Calculated properties

Within a learned potential, on a structure that the potential relaxed and DFT didn't, Hf₂Nb₂In (space group I4/mmm) is found to have a MLIP-relaxed volume (no DFT relaxation) of 20.07 Å³ per atom, a formation energy from a machine-learning potential on its own relaxed structure without DFT relaxation of -0.144 eV/atom and a MLP-predicted formation energy with respect to competing phases for a structure relaxed by the MLP only, without DFT of -3 meV atom⁻¹.

Within a learned potential, on a structure that the potential relaxed and DFT didn't, CaPrNiAlO6 (space group R3) is found to have a MLIP-relaxed volume (no DFT relaxation) of 10.21 Å³ per atom, a formation energy from a machine-learning potential on its own relaxed structure without DFT relaxation of -2.765 eV/atom and a MLP-predicted formation energy with respect to competing phases for a structure relaxed by the MLP only, without DFT of 43 meV atom⁻¹.

RbNaAl₂C₄N₈ (space group P2₁2₁2) was studied in a learned potential, on a structure that the potential relaxed and DFT didn't, where its MLIP-relaxed volume (no DFT relaxation) equals 11.88 Å³ per atom, its formation energy from a machine-learning potential on its own relaxed structure without DFT relaxation equals -0.497 eV/atom and its MLP-predicted formation energy with respect to competing phases for a structure relaxed by the MLP only, without DFT equals 61 meV atom⁻¹.

Within a learned potential, on a structure that the potential relaxed and DFT didn't, NaNi₄Co₃O₁₂ (space group Im-3) is found to have a MLIP-relaxed volume (no DFT relaxation) of 8.95 Å³ per atom, a formation energy from a machine-learning potential on its own relaxed structure without DFT relaxation of -1.051 eV/atom and a MLP-predicted formation energy with respect to competing phases for a structure relaxed by the MLP only, without DFT of 149 meV atom⁻¹.

CaLuO3 (space group P2/m) was studied in a learned potential, on a structure that the potential relaxed and DFT didn't, where its MLIP-relaxed volume (no DFT relaxation) equals 16.19 Å³ per atom, its formation energy from a machine-learning potential on its own relaxed structure without DFT relaxation equals -3.167 eV/atom and its MLP-predicted formation energy with respect to competing phases for a structure relaxed by the MLP only, without DFT equals 172 meV atom⁻¹.

Within a learned potential, on a structure that the potential relaxed and DFT didn't, W2IrC (space group R-3m) is found to have a MLIP-relaxed volume (no DFT relaxation) of 12.93 Å³ per atom, a formation energy from a machine-learning potential on its own relaxed structure without DFT relaxation of 0.067 eV/atom and a MLP-predicted formation energy with respect to competing phases for a structure relaxed by the MLP only, without DFT of 319 meV atom⁻¹.

Within a learned potential, on a structure that the potential relaxed and DFT didn't, LiPd₂Cu₂ (space group P6₃/mmc) is found to have a MLIP-relaxed volume (no DFT relaxation) of 13.05 Å³ per atom, a formation energy from a machine-learning potential on its own relaxed structure without DFT relaxation of -0.183 eV/atom and a MLP-predicted formation energy with respect to competing phases for a structure relaxed by the MLP only, without DFT of 71 meV atom⁻¹.

BaTaSeS₂ (space group Pnma) was studied in a learned potential, on a structure that the potential relaxed and DFT didn't, where its MLIP-relaxed volume (no DFT relaxation) equals 23.20 Å³ per atom, its formation energy from a machine-learning potential on its own relaxed structure without DFT relaxation equals -1.579 eV/atom and its MLP-predicted formation energy with respect to competing phases for a structure relaxed by the MLP only, without DFT equals 120 meV atom⁻¹.

Within a learned potential, on a structure that the potential relaxed and DFT didn't, Ba₆Ge₃N₄ (space group Ccce) is found to have a MLIP-relaxed volume (no DFT relaxation) of 27.69 Å³ per atom, a formation energy from a machine-learning potential on its own relaxed structure without DFT relaxation of -0.568 eV/atom and a MLP-predicted formation energy with respect to competing phases for a structure relaxed by the MLP only, without DFT of 103 meV atom⁻¹.

Within a learned potential, on a structure that the potential relaxed and DFT didn't, LiMg₆Au₄Sn₄ (space group P-42m) is found to have a MLIP-relaxed volume (no DFT relaxation) of 19.77 Å³ per atom, a formation energy from a machine-learning potential on its own relaxed structure without DFT relaxation of -0.280 eV/atom and a MLP-predicted formation energy with respect to competing phases for a structure relaxed by the MLP only, without DFT of 152 meV atom⁻¹.

Ba₃In₃SnBi₂ (space group P-62m) was studied in a learned potential, on a structure that the potential relaxed and DFT didn't, where its MLIP-relaxed volume (no DFT relaxation) equals 34.11 Å³ per atom, its formation energy from a machine-learning potential on its own relaxed structure without DFT relaxation equals -0.668 eV/atom and its MLP-predicted formation energy with respect to competing phases for a structure relaxed by the MLP only, without DFT equals 61 meV atom⁻¹.

Within a learned potential, on a structure that the potential relaxed and DFT didn't, RbK4Li2Te2 (space group Pnma) is found to have a MLIP-relaxed volume (no DFT relaxation) of 42.77 Å³ per atom, a formation energy from a machine-learning potential on its own relaxed structure without DFT relaxation of -0.798 eV/atom and a MLP-predicted formation energy with respect to competing phases for a structure relaxed by the MLP only, without DFT of 40 meV atom⁻¹.

EuCu₃In₂ (space group P6/mmm) was studied in a learned potential, on a structure that the potential relaxed and DFT didn't, where its MLIP-relaxed volume (no DFT relaxation) equals 19.06 Å³ per atom, its formation energy from a machine-learning potential on its own relaxed structure without DFT relaxation equals -0.210 eV/atom and its MLP-predicted formation energy with respect to competing phases for a structure relaxed by the MLP only, without DFT equals 90 meV atom⁻¹.

Within a learned potential, on a structure that the potential relaxed and DFT didn't, Mn₂Os₃C (space group P-6m2) is found to have a MLIP-relaxed volume (no DFT relaxation) of 11.50 Å³ per atom, a formation energy from a machine-learning potential on its own relaxed structure without DFT relaxation of 0.038 eV/atom and a MLP-predicted formation energy with respect to competing phases for a structure relaxed by the MLP only, without DFT of 65 meV atom⁻¹.

Within a learned potential, on a structure that the potential relaxed and DFT didn't, CsTi₂SbO₆ (space group P-3) is found to have a MLIP-relaxed volume (no DFT relaxation) of 16.71 Å³ per atom, a formation energy from a machine-learning potential on its own relaxed structure without DFT relaxation of -2.613 eV/atom and a MLP-predicted formation energy with respect to competing phases for a structure relaxed by the MLP only, without DFT of 65 meV atom⁻¹.

Gd2RuCO2 (space group Immm) was studied in a learned potential, on a structure that the potential relaxed and DFT didn't, where its MLIP-relaxed volume (no DFT relaxation) equals 15.59 Å³ per atom, its formation energy from a machine-learning potential on its own relaxed structure without DFT relaxation equals -1.890 eV/atom and its MLP-predicted formation energy with respect to competing phases for a structure relaxed by the MLP only, without DFT equals 342 meV atom⁻¹.